First-principles data

formula	space group	case	functional	result
Si8BC8P	P3m1	-	HSE	hole Fermi surface complexity factor (HSE06) 1.8; m_h* in the lightest direction (HSE06) 0.49 m0; minimum vertical separation between the two highest valence bands near the VBM (HSE06) 0.03 eV; assured N_v*K* for holes (HSE06) 1.8; assured m*_DOS,h (HSE06) 1.07 m0
AgGaOS	P2_1/c	-	HSE	hole Fermi surface complexity factor (HSE06) 7.8; m_h* in the lightest direction (HSE06) 0.97 m0; largest principal hole effective mass (HSE06) 7.57 m0; minimum vertical separation between the two highest valence bands near the VBM (HSE06) 0.02 eV; assured N_v*K* for holes (HSE06) 7.8; assured m*_DOS,h (HSE06) 5.08 m0
PbRe2O8	P-3m1	-	HSE	hole Fermi surface complexity factor (HSE06) 1.9; m_h* in the lightest direction (HSE06) 1.97 m0; largest principal hole effective mass (HSE06) 5.36 m0; minimum vertical separation between the two highest valence bands near the VBM (HSE06) 0.32 eV; assured N_v*K* for holes (HSE06) 1.9; assured m*_DOS,h (HSE06) 3.88 m0
GaSiAsSe	R3m	-	HSE	hole Fermi surface complexity factor (HSE06) 2.2; m_h* in the lightest direction (HSE06) 0.14 m0; largest principal hole effective mass (HSE06) 1.22 m0; minimum vertical separation between the two highest valence bands near the VBM (HSE06) 0.93 eV; assured N_v*K* for holes (HSE06) 2.2; assured m*_DOS,h (HSE06) 0.58 m0
Hf(SO4)2	P-3m1	-	HSE	hole Fermi surface complexity factor (HSE06) 2.7; m_h* in the lightest direction (HSE06) 7.27 m0; largest principal hole effective mass (HSE06) 11.83 m0; minimum vertical separation between the two highest valence bands near the VBM (HSE06) 0.01 eV; assured N_v*K* for holes (HSE06) 2.7; assured m*_DOS,h (HSE06) 10.53 m0
Mg2HgTe3	P3m1	carriers: both	HSE	hole Fermi surface complexity factor (HSE06) 2.5; assured N_v*K* for holes (HSE06) 2.5; minimum vertical separation between the two highest valence bands near the VBM (HSE06) 0.17 eV; HSE06 mean effective mass m* of the heavier charge carrier 0.30 m0
Sr3GeO	Pnma	carriers: both	HSE	hole Fermi surface complexity factor (HSE06) 1.4; assured N_v*K* for holes (HSE06) 1.4; minimum vertical separation between the two highest valence bands near the VBM (HSE06) 0.02 eV; HSE06 mean effective mass m* of the heavier charge carrier 0.30 m0
BaSnO2	P2_1/c	-	HSE	hole Fermi surface complexity factor (HSE06) 2.8; m_h* in the lightest direction (HSE06) 0.50 m0; largest principal hole effective mass (HSE06) 4.64 m0; minimum vertical separation between the two highest valence bands near the VBM (HSE06) 0.00 eV; assured N_v*K* for holes (HSE06) 2.8; assured m*_DOS,h (HSE06) 1.66 m0
InS	C2/m	-	HSE	hole Fermi surface complexity factor (HSE06) 2.7; m_h* in the lightest direction (HSE06) 0.27 m0; largest principal hole effective mass (HSE06) 1.32 m0; minimum vertical separation between the two highest valence bands near the VBM (HSE06) 1.04 eV; assured N_v*K* for holes (HSE06) 2.7; assured m*_DOS,h (HSE06) 0.98 m0
Hg3V2O6	P2_1/c	-	HSE	hole Fermi surface complexity factor (HSE06) 7.5; m_h* in the lightest direction (HSE06) 0.31 m0; minimum vertical separation between the two highest valence bands near the VBM (HSE06) 0.00 eV; assured N_v*K* for holes (HSE06) 7.5; assured m*_DOS,h (HSE06) 3.07 m0
InGe3Te	P6_3mc	-	HSE	hole Fermi surface complexity factor (HSE06) 3.3; m_h* in the lightest direction (HSE06) 0.09 m0; largest principal hole effective mass (HSE06) 0.98 m0; minimum vertical separation between the two highest valence bands near the VBM (HSE06) 0.18 eV; assured N_v*K* for holes (HSE06) 3.3; assured m*_DOS,h (HSE06) 0.51 m0
InI	Fm-3m	-	HSE	hole Fermi surface complexity factor (HSE06) 3.8; m_h* in the lightest direction (HSE06) 0.24 m0; largest principal hole effective mass (HSE06) 0.24 m0; minimum vertical separation between the two highest valence bands near the VBM (HSE06) 2.29 eV; assured N_v*K* for holes (HSE06) 3.8; assured m*_DOS,h (HSE06) 0.58 m0
ZnGa2SnN4	I-4	-	HSE	hole Fermi surface complexity factor (HSE06) 3.0; m_h* in the lightest direction (HSE06) 0.92 m0; largest principal hole effective mass (HSE06) 0.95 m0; minimum vertical separation between the two highest valence bands near the VBM (HSE06) 0.01 eV; assured N_v*K* for holes (HSE06) 3.0; assured m*_DOS,h (HSE06) 1.95 m0